LaIr2B2N [I4/mmm], Pb substituting for Ir, 1 in 10
functional: GGA-PBEsol
substitution energy E_sub: 4.20 eV

tetragonal NbMnPd2 [#123], vanadium at the Nb position, site fraction 1/8
functional: r2SCAN meta-GGA
remark: doubtful
substitution energy E_sub: -0.47 eV

tetragonal BaCa2Mg [#123], Zn at the Mg position, site fraction 1/8
functional: WC
substitution energy E_sub: 0.03 eV

rhombohedral Mo3Co3Al2 [#155], Cu at the Al position, site fraction 1/8
functional: GGA-PBEsol
substitution energy E_sub: 1.01 eV

tetragonal ScTiNi4Al2 [#123], In at the Al position (14-fold site), site fraction 1/8
functional: r2SCAN+SOC
remark: doubtful: it includes the strain energy of another functional's geometry
substitution energy E_sub: 0.62 eV

tetragonal IrGa4Al [#140], Sn at the Ga position, site fraction 1/16
functional: GGA-PBEsol
substitution energy E_sub: 0.07 eV

hexagonal Ag6InSn [#187], Sb at the Sn position, site fraction 1/6
functional: GGA-PBEsol
substitution energy E_sub: 0.33 eV

orthorhombic VWGeSi3 [#38], Fe at the W position, site fraction 1/6
functional: GGA-PBEsol
substitution energy E_sub: 0.45 eV

In5Ga3Se8 [P3m1], Si substituting for In (site 5 of 5), 1 in 15
functional: rVV10
substitution energy E_sub: 1.39 eV

triclinic Cd5ZnS2Te4 [#1], I at the Te position (site 3 of 4), site fraction 1/8
functional: GGA-PBEsol
substitution energy E_sub: 0.50 eV

hexagonal YCu2Al3 [#191], Hg at the Al position, site fraction 1/18
functional: r2SCAN+SOC
remark: doubtful: it includes the strain energy of another functional's geometry
substitution energy E_sub: 0.35 eV

cubic Ni4AuS8 [#216], In at the Au position, site fraction 1/4
functional: HSE06 hybrid DFT
substitution energy E_sub: -0.55 eV